{"formula": "Ag at the Σ17 (530)[001] STGB in bcc Mo", "case": "solute coverage of one atom per 0.87 nm²", "xc": "RPBE", "remark": "the same calculation in r2SCAN missed its lab check", "min E_seg vs. substitutional solute in bulk Mo (E_seg < 0: segregation favored) [eV]": -0.85}